Computed values

According to optB88-vdW//rev-vdW-DF2, CHNH(a) → HCN(a) + H(a) on CoSi(100)-Co/Si (remark: the same calculation in rev-vdW-DF2 missed its lab check) has an activation barrier from the adsorbed reactant of 1.58 eV.